rev-vdW-DF2//r²SCAN+rVV10 run on bare Ge(100), with buckled dimers (p(2×2)), reaction ZrCl4 → ZrCl3* + Cl* (dissociative adsorption), lateral cell area of 1.28 nm² (remark: r2SCAN+rVV10 missed its lab check on barriers) finished: forward reaction barrier from the adsorbed state = 0.21 eV, apparent barrier referenced to separated reactants = -0.69 eV, activation energy for the back reaction = 0.02 eV
r²SCAN+rVV10 run on Si(100)-(2×1), with one H on each dimer atom, etch step (*Si)2SiI2 + I(g) → (*Si)SiI3 + *Si• (I• breaking the Si-Si back bond; once the site has reacted with 1 HI), 1.18 nm² cell (remark: this method missed its lab check on barriers; a barrierless path may exist; a structure isn't fully relaxed; its electronic state is in doubt; semilocal DFT tends to lower or remove radicals' barriers) finished: intrinsic barrier from the adsorbed state = 0.22 eV, energy barrier for the back reaction = 0.43 eV
r²SCAN+rVV10 run on (110)-oriented tungsten with a clean surface, etch step CF4(g) → CF2 (on 1 W) + 2 F (each on 1 W) (CF4 breaking its C-F bond), A = 1.13 nm² per surface cell (remark: not checked against measurements) finished: intrinsic barrier from the adsorbed state = 1.23 eV, energy of the TS referenced to the separated reactants = 1.01 eV, energy barrier for the back reaction = 3.73 eV, E_a,overall (largest rise from any state to a later one) = 1.23 eV
HSE06-D3(BJ)//r²SCAN+rVV10 run on hydroxylated α-cristobalite SiO2(101) with 4.9 single silanols per nm², reaction O-Ti(C5Me5)(OMe)2* + O3 → O-Ti(OMe)2(C5Me5O3)* (oxidant's insertion; following O-H* + Ti(C5Me5)(OMe)3 → O-Ti(C5Me5)(OMe)2* + MeOH; the grafted Ti is bonded to one O of the surface), lateral cell area of 1.63 nm² (remark: not checked against measurements; its electronic state is in doubt; one determinant describes ozone poorly) finished: E_a,fwd, largest local-minimum-to-saddle rise = 0.42 eV
HSE06-D3(BJ)//r²SCAN+rVV10 with a ωB97M-V cluster correction run on Si0.5Ge0.5(100)-2×1 with one Cl saturating the dangling bond of each dimer atom, etch step (*Ge)(*Si)GeCl2 + H(g) → (*Ge)GeHCl2 + *Si• (H• breaking the Ge-Si back bond, from the Ge side; once the site has reacted with 1 Cl2), at a site with one Ge that starts bonded to Cl at 2.18, Cl at 2.27, Si at 2.44 and Ge at 2.52 Å, whose 2.44 Å bond breaks, 1.22 nm² cell (remark: r2SCAN+rVV10 missed its lab check on barriers; a lower path may exist; for an etchant aimed at that atom, though a free one may go elsewhere; includes the strain of a crowded layer; one random arrangement of the alloy; semilocal DFT tends to lower or remove radicals' barriers) finished: ΔE‡ relative to the adsorbed reactants = 0.17 eV, ΔE‡ measured from the separated reactants = 0.19 eV, energy barrier for the reverse reaction = 1.59 eV, overall activation barrier ΔE‡ (largest uphill difference between any state and a subsequent one) = 0.19 eV
rev-vdW-DF2 on r²SCAN+rVV10 geometries run on Nb2O5 in non-crystalline form, reaction Nb-O + CH3OH → Nb-OCH3 + H-O of one molecule with one Nb-O bond, a single typical 2.15 Å bond between the attacked Nb (bound to 6 O) and the leaving O (bound to 3 Nb, angles to the bond 118° and 131°) (remark: barely checked against measurements; a learned potential made the glass; other bonds change too; probably about 0.2 eV too low, to judge by coupled cluster on molecules; the search is unsure in glasses with a metal; includes the molecule's move from another atom, where it may react more easily; the attacked bond doesn't fully break) finished: ΔE‡ relative to the molecule's lowest minimum beside the bond = 1.43 eV
rev-vdW-DF2//r²SCAN+rVV10 run on amorphous Si3N4 with 4.3 NH2 and 4.3 NH per nm², etch step (*N)2Si(OH)2 + H2O(g) → (*N)Si(OH)3 + *NH (H2O breaking the Si-N back bond, with a neighbouring group of the surface as the proton's relay; once the site has reacted with 1 H2O), at the Si that starts bonded to O at 1.65, O at 1.66, N at 1.74 and N at 1.74 Å, whose 1.74 Å bond breaks, 1.16 nm² cell (remark: r2SCAN+rVV10 missed its lab check on barriers; its edge-sharing tetrahedra may be unusually reactive; one patch of a glass that a learned potential made; one site of one small amorphous model; the surface is metastable, as it has a lower form) finished: ΔE‡ relative to the adsorbed reactants = 1.40 eV, ΔE‡ measured from the separated reactants = 0.71 eV, energy barrier for the reverse reaction = 1.57 eV, overall activation barrier ΔE‡ (largest uphill difference between any state and a subsequent one) = 1.40 eV
PBE0-D3(BJ) on r²SCAN+rVV10 geometries run on LaAlO3 in non-crystalline form, reaction Al-O + H2 → Al-H + H-O of one molecule with one Al-O bond, for cleavage of one typical Al–O bond of length 1.76 Å, Al center bound to 4 O, departing O bound to 2 Al and 1 La, angles at O of 113° and 125° to the bond (remark: barely checked against measurements; a learned potential made the glass; other bonds change too; probably about 0.2 eV too low, to judge by coupled cluster on molecules; the search is unsure in glasses with a metal; includes the molecule's move from another atom, where it may react more easily; the attacked bond doesn't fully break) finished: ΔE‡ relative to the molecule's lowest minimum beside the bond = 1.14 eV
rev-vdW-DF2//r²SCAN+rVV10 run on bare TiN(100), reaction N2H4 → NHNH2* + H* (dissociative adsorption), 1.16 nm² cell (remark: r2SCAN+rVV10 missed its lab check on barriers; its electronic state is in doubt) finished: forward reaction barrier from the adsorbed state = 0.73 eV, apparent barrier referenced to separated reactants = -0.37 eV, activation energy for the back reaction = 0.02 eV
HSE06-D3(BJ)//r²SCAN+rVV10 run on clean (111)B surface of InAs with 2×2 reconstruction, reaction AsH3(g) → AsH2* + H* (dissociative adsorption) at two atoms of one trimer (bare As and bare As), lateral cell area of 1.92 nm² (remark: r2SCAN+rVV10 missed its lab check on barriers) finished: forward reaction barrier from the adsorbed state = 2.01 eV, apparent barrier referenced to separated reactants = 1.57 eV, E_a,overall (largest energy increase from any state to a later one) = 2.01 eV
r²SCAN+rVV10 run on a-Si:H with 10 at.% H (H12Si108 model), reaction Si-H + CH3OH → Si-OCH3 + H2 of one molecule with one Si-H bond, one 1.49 Å bond picked to give a low product, attacked Si with 1 H + 3 Si and leaving H with 1 Si (remark: barely checked against measurements; a learned potential made the glass; probably about 0.2 eV too low, to judge by coupled cluster on molecules) finished: ΔE‡ relative to the molecule's lowest minimum beside the bond = 1.36 eV
RPBE//r²SCAN+rVV10 run on MgF2(110) surface, ligand transfer F* + In(CH3)3 → CH3* + InF(CH3)2, which hands CH3 to a top Mg atom (originally bonded to 5 F), A = 1.58 nm² per surface cell (remark: r2SCAN+rVV10 missed its lab check on barriers; no saddle was found; the ligand ends on another atom) finished: intrinsic barrier from the adsorbed state = 1.37 eV